Relaxed structures from a DFT study of SiH3 adsorbed on Si-terminated IrSi(011) (axes b < a < c) precovered with 7.6 Si per nm²

They can include metastable forms and reference structures, such as a clean host or a free molecule. Learned potentials proposed many of the starting structures, and made any amorphous part.

A slab (H3Ir48Si61), relaxed in rev-vdW-DF2 with the first 48 atoms held:
112
Lattice="13.176 0 0 -5.5698 11.9409 0 0 0 25" pbc="T T F"
Si 6.923 2.416 6
Si -0.296 2.818 6
Si 2.237 5.401 6
Si 8.194 5.803 6
Si -2.449 8.386 6
Si 3.507 8.788 6
Si 6.04 11.371 6
Si -1.179 11.774 6
Ir 0.398 0.6 6.788
Ir 4.62 2.107 6.788
Ir 8.888 3.585 6.788
Ir -0.066 5.092 6.788
Ir 4.201 6.571 6.788
Ir 8.423 8.078 6.788
Ir -0.485 9.556 6.788
Ir 3.737 11.063 6.788
Ir 6.696 0.194 7.05
Ir 10.963 1.672 7.05
Ir 2.009 3.179 7.05
Ir 6.277 4.657 7.05
Ir -2.677 6.164 7.05
Ir 1.59 7.643 7.05
Ir 5.812 9.15 7.05
Ir -3.096 10.628 7.05
Si 2.703 0.961 7.837
Si 8.66 1.364 7.837
Si 11.193 3.947 7.837
Si 3.973 4.349 7.837
Si 6.506 6.932 7.837
Si -0.713 7.334 7.837
Si 1.82 9.917 7.837
Si 7.777 10.319 7.837
Si 12.434 0.724 8.916
Si 5.215 1.126 8.916
Si 7.747 3.709 8.916
Si 0.528 4.111 8.916
Si 3.061 6.694 8.916
Si 9.018 7.096 8.916
Si -1.625 9.68 8.916
Si 4.331 10.082 8.916
Ir 10.131 0.415 9.704
Ir 1.222 1.894 9.704
Ir 5.444 3.401 9.704
Ir 9.712 4.879 9.704
Ir 0.758 6.386 9.704
Ir 5.025 7.864 9.704
Ir -3.929 9.371 9.704
Ir 0.339 10.849 9.704
Ir 6.652 10.477 9.944
Ir 3.314 0.003 10.023
Ir 7.533 1.518 9.961
Ir -1.38 2.983 10.028
Ir 2.851 4.501 9.967
Ir 7.105 5.965 10.032
Ir -1.839 7.484 9.952
Ir 2.425 8.96 10.034
Si 3.519 2.298 10.743
Si 9.512 2.644 10.725
Si -1.168 5.281 10.729
Si 7.333 8.264 10.722
Si 0.137 8.62 10.722
Si 2.635 11.254 10.746
Si -4.533 11.598 10.697
Si 4.828 5.628 10.753
Si 0.073 2.004 11.8
Si 6.028 2.517 11.846
Si 8.535 4.989 11.814
Si 1.352 5.45 11.811
Si 3.883 7.979 11.829
Si -3.334 8.449 11.828
Si -0.803 10.966 11.818
Si 5.136 11.447 11.824
Ir -2.635 6.198 12.548
Ir 5.881 9.207 12.491
Ir 6.744 0.247 12.581
Ir 2.058 3.244 12.602
Ir 8.307 2.736 12.826
Ir 1.585 7.667 12.78
Ir -1.045 8.686 12.841
Ir -3.068 10.657 12.848
Ir 7.443 11.683 12.773
Ir 4.092 1.245 12.895
Ir 10.967 1.699 12.866
Ir -0.608 4.195 12.876
Ir 6.273 4.707 12.941
Ir 3.649 5.759 12.871
Ir 7.886 7.193 12.884
Ir 3.214 10.183 12.89
Si 1.775 0.975 13.563
Si 10.259 3.988 13.584
Si 0.908 9.952 13.595
Si 9.099 0.464 13.741
Si 4.374 3.48 13.732
Si 5.57 7.044 13.679
Si 8.223 9.427 13.704
Si -0.264 6.405 13.768
Si 0.616 3.027 14.639
Si 9.202 6.131 14.642
Si 4.618 9.162 14.63
Si 5.403 0.174 14.66
Si 12.228 0.983 14.774
Si 7.535 3.971 14.838
Si 2.341 6.625 14.761
Si -1.85 9.972 14.807
Si 7.454 1.446 15.02
Si 2.61 4.251 15.048
Si -1.945 7.435 14.985
Si 6.596 10.449 14.957
H 2.295 9.126 16.788
Si 2.532 7.652 16.869
H 3.844 7.361 17.519
H 1.445 7.038 17.699

A slab (H3Ir48Si61), relaxed in rev-vdW-DF2 with the first 48 atoms held:
112
Lattice="13.176 0 0 -5.5698 11.9409 0 0 0 25" pbc="T T F"
Si 6.923 2.416 6
Si -0.296 2.818 6
Si 2.237 5.401 6
Si 8.194 5.803 6
Si -2.449 8.386 6
Si 3.507 8.788 6
Si 6.04 11.371 6
Si -1.179 11.774 6
Ir 0.398 0.6 6.788
Ir 4.62 2.107 6.788
Ir 8.888 3.585 6.788
Ir -0.066 5.092 6.788
Ir 4.201 6.571 6.788
Ir 8.423 8.078 6.788
Ir -0.485 9.556 6.788
Ir 3.737 11.063 6.788
Ir 6.696 0.194 7.05
Ir 10.963 1.672 7.05
Ir 2.009 3.179 7.05
Ir 6.277 4.657 7.05
Ir -2.677 6.164 7.05
Ir 1.59 7.643 7.05
Ir 5.812 9.15 7.05
Ir -3.096 10.628 7.05
Si 2.703 0.961 7.837
Si 8.66 1.364 7.837
Si 11.193 3.947 7.837
Si 3.973 4.349 7.837
Si 6.506 6.932 7.837
Si -0.713 7.334 7.837
Si 1.82 9.917 7.837
Si 7.777 10.319 7.837
Si 12.434 0.724 8.916
Si 5.215 1.126 8.916
Si 7.747 3.709 8.916
Si 0.528 4.111 8.916
Si 3.061 6.694 8.916
Si 9.018 7.096 8.916
Si -1.625 9.68 8.916
Si 4.331 10.082 8.916
Ir 10.131 0.415 9.704
Ir 1.222 1.894 9.704
Ir 5.444 3.401 9.704
Ir 9.712 4.879 9.704
Ir 0.758 6.386 9.704
Ir 5.025 7.864 9.704
Ir -3.929 9.371 9.704
Ir 0.339 10.849 9.704
Ir 2.838 4.491 9.933
Ir 7.538 1.524 9.956
Ir -1.38 2.984 10.031
Ir 7.097 5.965 10.033
Ir -1.838 7.488 9.956
Ir 2.427 8.96 10.038
Ir 6.65 10.47 9.965
Ir -2.262 11.936 10.027
Si 3.527 2.3 10.717
Si 9.517 2.646 10.732
Si -1.157 5.284 10.732
Si 7.325 8.26 10.733
Si 0.146 8.612 10.725
Si 2.639 11.261 10.714
Si -4.542 11.595 10.726
Si 4.798 5.623 10.774
Si 0.063 2.005 11.809
Si 6.034 2.501 11.829
Si 8.551 4.992 11.812
Si 1.38 5.489 11.835
Si 3.885 7.984 11.804
Si -3.339 8.463 11.83
Si -0.819 10.947 11.805
Si 5.152 11.459 11.829
Ir 6.748 0.239 12.534
Ir 2.079 3.227 12.543
Ir -2.619 6.206 12.55
Ir 5.871 9.197 12.579
Ir 4.095 1.202 12.843
Ir 8.313 2.744 12.831
Ir -1.06 8.705 12.823
Ir 3.212 10.201 12.849
Ir 7.429 11.692 12.823
Ir 10.973 1.718 12.889
Ir -0.58 4.214 12.879
Ir 6.283 4.69 12.918
Ir 7.911 7.198 12.895
Ir 1.615 7.707 12.88
Ir -3.087 10.662 12.881
Ir 3.646 5.747 12.954
Si 1.788 0.999 13.58
Si 10.276 4 13.594
Si 5.616 6.992 13.578
Si 0.887 9.978 13.586
Si 9.091 0.477 13.723
Si -0.246 6.441 13.742
Si 8.21 9.434 13.729
Si 4.442 3.393 13.761
Si 5.407 0.159 14.632
Si 0.703 3.106 14.633
Si 4.562 9.256 14.633
Si 9.228 6.125 14.653
Si 3.005 7.238 14.744
Si 12.221 1.009 14.812
Si 7.524 3.976 14.849
Si -1.862 9.954 14.827
Si 2.74 4.36 14.925
Si 7.434 1.449 14.989
Si -1.921 7.421 14.983
Si 6.622 10.454 15.081
Si 2.444 7.184 17.022
H 1.191 6.411 17.265
H 2.252 8.604 17.459
H 3.577 6.582 17.787

A slab (H3Ir48Si61), relaxed in rev-vdW-DF2 with the first 48 atoms held:
112
Lattice="13.176 0 0 -5.5698 11.9409 0 0 0 25" pbc="T T F"
Si 6.923 2.416 6
Si -0.296 2.818 6
Si 2.237 5.401 6
Si 8.194 5.803 6
Si -2.449 8.386 6
Si 3.507 8.788 6
Si 6.04 11.371 6
Si -1.179 11.774 6
Ir 0.398 0.6 6.788
Ir 4.62 2.107 6.788
Ir 8.888 3.585 6.788
Ir -0.066 5.092 6.788
Ir 4.201 6.571 6.788
Ir 8.423 8.078 6.788
Ir -0.485 9.556 6.788
Ir 3.737 11.063 6.788
Ir 6.696 0.194 7.05
Ir 10.963 1.672 7.05
Ir 2.009 3.179 7.05
Ir 6.277 4.657 7.05
Ir -2.677 6.164 7.05
Ir 1.59 7.643 7.05
Ir 5.812 9.15 7.05
Ir -3.096 10.628 7.05
Si 2.703 0.961 7.837
Si 8.66 1.364 7.837
Si 11.193 3.947 7.837
Si 3.973 4.349 7.837
Si 6.506 6.932 7.837
Si -0.713 7.334 7.837
Si 1.82 9.917 7.837
Si 7.777 10.319 7.837
Si 12.434 0.724 8.916
Si 5.215 1.126 8.916
Si 7.747 3.709 8.916
Si 0.528 4.111 8.916
Si 3.061 6.694 8.916
Si 9.018 7.096 8.916
Si -1.625 9.68 8.916
Si 4.331 10.082 8.916
Ir 10.131 0.415 9.704
Ir 1.222 1.894 9.704
Ir 5.444 3.401 9.704
Ir 9.712 4.879 9.704
Ir 0.758 6.386 9.704
Ir 5.025 7.864 9.704
Ir -3.929 9.371 9.704
Ir 0.339 10.849 9.704
Ir 7.536 1.521 9.945
Ir 3.308 0.005 10.034
Ir -1.372 2.989 10.023
Ir 2.846 4.504 9.962
Ir 7.11 5.969 10.029
Ir -1.835 7.486 9.967
Ir 2.419 8.951 10.033
Ir 6.651 10.469 9.953
Si 3.518 2.299 10.746
Si 9.527 2.643 10.697
Si -1.168 5.284 10.743
Si 4.825 5.63 10.725
Si 7.322 8.267 10.729
Si 2.647 11.249 10.723
Si -4.549 11.606 10.722
Si 0.141 8.613 10.753
Si 0.081 2.013 11.818
Si 6.02 2.493 11.825
Si 8.563 4.992 11.8
Si 1.342 5.504 11.847
Si 3.849 7.976 11.814
Si -3.334 8.437 11.812
Si -0.801 10.966 11.829
Si 5.156 11.436 11.829
Ir 6.766 0.254 12.495
Ir 5.855 9.185 12.55
Ir 2.058 3.235 12.582
Ir -2.628 6.231 12.604
Ir 10.992 1.703 12.849
Ir 8.327 2.73 12.772
Ir 3.622 5.723 12.826
Ir -3.099 10.655 12.781
Ir 7.445 11.674 12.842
Ir 4.099 1.23 12.891
Ir -0.593 4.234 12.896
Ir 6.282 4.686 12.868
Ir 7.883 7.182 12.876
Ir 1.588 7.694 12.943
Ir -1.037 8.746 12.872
Ir 3.2 10.181 12.887
Si 1.791 0.999 13.593
Si 10.265 3.962 13.562
Si 5.574 6.975 13.584
Si 9.108 0.474 13.705
Si 4.413 3.452 13.742
Si -0.311 6.467 13.733
Si 0.884 10.031 13.681
Si 8.227 9.392 13.768
Si 5.501 0.206 14.633
Si 9.105 6.014 14.64
Si 4.515 9.117 14.643
Si 0.717 3.161 14.66
Si 12.212 1.019 14.808
Si 7.543 3.969 14.774
Si 2.849 6.957 14.839
Si -2.347 9.612 14.76
Si 7.479 1.495 14.958
Si 2.768 4.433 15.021
Si -2.077 7.239 15.049
Si 6.545 10.422 14.984
H 3.205 0.166 16.807
Si -2.151 10.629 16.873
H -0.845 10.311 17.52
H -3.247 10.024 17.698
